HSE06 predicts that C4H16As2N2O8 (P2_1/c) has a calculated smallest valence-to-conduction band separation at the same k-point of 6.48 eV and a calculated fundamental gap including spin–orbit effects of 6.43 eV.

HSE06 predicts that Ho3 N1 Te3 (P2_1/c) (remark: 4f levels left out) has a calculated smallest valence-to-conduction band separation at the same k-point of 1.78 eV, a calculated fundamental gap including spin–orbit effects of 1.55 eV and a calculated min. direct gap (incl. SOC) of 1.60 eV.

HSE06 gives Bi12 Fe1 O20 (I222) a calculated smallest valence-to-conduction band separation at the same k-point of 1.90 eV and a calculated fundamental gap including spin–orbit effects of 1.82 eV.

HSE06 predicts that F6 Na1 Tc1 (P312) has a calculated smallest valence-to-conduction band separation at the same k-point of 2.12 eV.